First-principles data

With hybrid DFT (HSE06), we obtain for a random solid solution of PdSe<sub>0.5</sub>S<sub>1.5</sub> (space group Pbca) a calculated min. direct E<sub>g</sub> (sampled k-points) of 1.60 eV and a calculated bowing constant of the band gap of -0.29 eV. Calculations on the (111) surface plane of Cu3Au-type Mg<sub>3</sub>In (terminated by Mg<sub>3</sub>In over Mg<sub>3</sub>In) with DFT (r2SCAN) yield a vacuum work function of 3.79 eV. Calculations on N<sub>O</sub> in M-YTaO<sub>4</sub> (site 8f at 0.24 0.47 0.21, in the growth that favours it most) with r²SCAN with HSE06 band edges yield a formation energy ΔE<sub>f</sub> with the Fermi level at the center of the bandgap of 1.40 eV. With r²SCAN+rVV10 with HSE06 band edges, we obtain for Vac<sub>Zr</sub> in ZrS<sub>2</sub> (space group R-3m) (remark: further charges may be stable) a charge-state transition level (0/-2) referenced to the VBM of 1.15 eV, a charge-state transition level (0/-2) under the CBM of 0.48 eV, a charge-state transition level (-2/-4) referenced to the VBM of 1.43 eV and a charge-state transition level (-2/-4) under the CBM of 0.20 eV. Calculations on Zr<sub>Y</sub> in Rb<sub>2</sub>TbYO<sub>4</sub> (space group P-3m1) (in the growth that favours it most) with r²SCAN with HSE06 band edges (remark: further charges may be stable) yield a ΔE<sub>f</sub>(q = +1) with the Fermi energy at the VBM of -3.23 eV and a ΔE<sub>f</sub>(q = 0) with the Fermi energy at the VBM of 1.22 eV. With DFT (r2SCAN), we obtain for the Vac<sub>N</sub>-Vac<sub>Si</sub> complex in sinoite (Si<sub>2</sub>N<sub>2</sub>O) (remark: v_N–v_Si can rearrange into a lower defect) a charge-state transition level (+2/+1) referenced to the VBM of -0.13 eV and a charge-state transition level (+1/0) referenced to the VBM of 0.34 eV. Calculations on CuI (space group P3m1) with r²SCAN+rVV10 yield a layer exfoliation energy of 16.2 meV/Å², an E<sub>exfol</sub>/atom of 59 meV atom⁻¹, an ionisation energy of the monolayer of 4.92 eV and an electron affinity (EA) of a single layer of 2.34 eV. With hybrid DFT (HSE06), we obtain for Al on Zr's site next to Ti on Hf's site in HfZrO4 (space group Pc) (an ordered alloy) (remark: the host may rearrange around Al_Zr–Ti_Hf(+2); the host may rearrange around Al_Zr(+1)) an association energy (positive means attraction) for Al<sub>Zr</sub> (q = +1) + Ti<sub>Hf</sub> (q = +1) -> (Al<sub>Zr</sub>-Ti<sub>Hf</sub>) (q = +2) of 0.14 eV.